First-principles data

According to DFT-r2SCAN, orthorhombic CuInZrS3 (space group No. 63) has a ratio of bulk to shear moduli (K/G) of 1.79, a longitudinal sound velocity of 3.93 km s⁻¹, a S-wave velocity V_S of 2.23 km s⁻¹, an average sound speed v_avg of 2.48 km s⁻¹, a Debye temperature of 267 K and a minimal lattice thermal conductivity (k_min) of 0.61 W/m·K.